[HSE06 on r²SCAN geometries] Zn2SnO4 (P4122) doped to 3.1×10²¹ cm⁻³ with In on the Zn sublattice (12.5% of sites), periodic array of neutral dopants, site beside 4 O, at the undoped r2SCAN lattice, site symmetry 2, no spin-orbit coupling (remark: not checked against measurements; another form is close in energy, and other methods may prefer it): band velocity renormalization v/v_undoped at the Fermi surface (corrected for Brillouin-zone folding) = 1.06, unfolded spectral weight at the Fermi level = 91 %, projection of the band onto In atoms at the Fermi surface = 15 %, projected weight of the undoped band on the atom to be replaced, at the Fermi surface = 3.3 %